DFT results

compound, system, theory, remark, "lg θeq for molecular adsorption at 250 °C, with no reactions considered"
a-SiO2 slab with 4.1 surface OH per nm², "HfCl4 adsorbed on a full inhibitor layer of dichlorodimethylsilane (bound by SiMe2Cl2 + H* → SiC2H6Cl* + HCl; 2.8 per nm²), less one molecule per cell,, surface cell area 1.45 nm², p = 10 Pa", transition-state theory on optB88-vdW//r²SCAN+rVV10, not checked against measurements; one patch of a glass that a learned potential made; the slab has a lower form; with estimated vibrations, -4.3